{"compound": "cubic boron arsenide", "space_group": "F-43m", "system": "diffusion of interstitial palladium, path: the lowest for long-range travel, charge 0", "method": "r2SCAN", "remark": "not checked against measurements", "migration barrier at a hydrostatic volume change of -1.5% [eV]": 1.045, "migration barrier at a hydrostatic volume change of +1.5% [eV]": 1.072, "migration barrier at -2% biaxial strain in the (001) plane in the most favourable orientation [eV]": 1.004, "migration barrier at +2% biaxial strain in the (001) plane in the most favourable orientation [eV]": 1.063, "migration barrier at -1% strain under uniaxial stress along [110] in the most favourable orientation [eV]": 1.036, "migration barrier at +1% strain under uniaxial stress along [110] in the most favourable orientation [eV]": 1.045}
{"compound": "hexagonal germanium dioxide", "system": "diffusion of interstitial chlorine, path: the lowest for long-range travel along one line, charge -1", "method": "r2SCAN", "remark": "a rival form or path lies close; not checked against measurements", "migration barrier at a hydrostatic volume change of -1.5% [eV]": 0.153, "migration barrier at a hydrostatic volume change of +1.5% [eV]": 0.142, "migration barrier at -2% biaxial strain in the (001) plane [eV]": 0.161, "migration barrier at +2% biaxial strain in the (001) plane [eV]": 0.139, "migration barrier at -1% strain under uniaxial stress along [100] in the most favourable orientation [eV]": 0.135, "migration barrier at +1% strain under uniaxial stress along [100] in the most favourable orientation [eV]": 0.129}
{"compound": "zinc-blende ZnS", "space_group": "F-43m", "system": "Ti migration by the vacancy mechanism, path: the lowest for long-range travel, on Zn's site, paired with a vacancy of Zn, charge 0", "method": "r2SCAN", "remark": "a rival form or path lies close; not checked against measurements", "migration barrier at a hydrostatic volume change of -1.5% [eV]": 1.270, "migration barrier at a hydrostatic volume change of +1.5% [eV]": 1.208, "migration barrier at -2% biaxial strain in the (001) plane in the most favourable orientation [eV]": 1.158, "migration barrier at +2% biaxial strain in the (001) plane in the most favourable orientation [eV]": 1.147, "migration barrier at -1% strain under uniaxial stress along [110] in the most favourable orientation [eV]": 1.200, "migration barrier at +1% strain under uniaxial stress along [110] in the most favourable orientation [eV]": 1.221}
{"compound": "hexagonal La2O3", "space_group": "P-3m1", "system": "Zr migration by the interstitial mechanism, path: the lowest for long-range travel within one plane, charge +2", "method": "r2SCAN", "remark": "a rival form or path lies close; the supercell may bias an open shell's anisotropy; not checked against measurements", "migration barrier at a hydrostatic volume change of -1.5% [eV]": 2.410, "migration barrier at a hydrostatic volume change of +1.5% [eV]": 1.912, "migration barrier at +2% biaxial strain in the (001) plane [eV]": 2.635, "migration barrier at -1% strain under uniaxial stress along [100] in the most favourable orientation [eV]": 2.053, "migration barrier at +1% strain under uniaxial stress along [100] in the most favourable orientation [eV]": 2.156}
{"compound": "c-boron nitride", "system": "diffusion of interstitial silver, path: the lowest for long-range travel, charge +1", "method": "r2SCAN", "remark": "a rival form or path lies close; not checked against measurements", "migration barrier at a hydrostatic volume change of -1.5% [eV]": 1.818, "migration barrier at a hydrostatic volume change of +1.5% [eV]": 1.645, "migration barrier at -2% biaxial strain in the (001) plane in the most favourable orientation [eV]": 1.909, "migration barrier at +2% biaxial strain in the (001) plane in the most favourable orientation [eV]": 1.558, "migration barrier at -1% strain under uniaxial stress along [110] in the most favourable orientation [eV]": 1.508, "migration barrier at +1% strain under uniaxial stress along [110] in the most favourable orientation [eV]": 1.463}